When S$_{7}$Se$_{2}$ in No. 152 is calculated with r²SCAN+rVV10, the formation energy is 0.04 eV/atom.

We ran r²SCAN on K3Cr2V2F13 in I4/mmm and found that its formation energy is -3.04 eV/atom.

We ran r²SCAN on Al$_{4}$NaPt$_{2}$ in No. 164 and found that its formation energy is -0.79 eV/atom.

We ran r²SCAN on AgBaO$_{5}$SmSr in No. 26 and found that its formation energy is -2.46 eV/atom.

When Nd$_{4}$O$_{5}$Te in No. 164 is calculated with HSE06, the formation energy is -3.18 eV/atom.

When B13CMn in #46 is calculated with r²SCAN, the formation energy is -0.04 eV/atom.

We ran r²SCAN+U on O$_{4}$PbV in No. 15 and found that its formation energy is -1.90 eV/atom.

We ran r²SCAN on Ta3W2Au4 in I4/mmm and found that its formation energy is -0.09 eV/atom.